With LAK on r²SCAN geometries, we obtain for a Zn atom (bonded to 4 O; to 5 O without the defect; 3.46 Å from the defect) at interstitial H (charge -1; as H on metal; nearest metals In at 1.8 Å, In at 2.3 Å, Ga at 3.2 Å, Zn at 3.5 Å and Ga at 3.5 Å) in reduced-density amorphous InGaZnO4 (ρ = 5.53 g cm⁻³) (remark: such values missed their lab check; a learned potential made the glass; usually not the lowest form at this charge) a ⁶⁷Zn NMR quadrupolar coupling parameter C_Q of -15.4 MHz.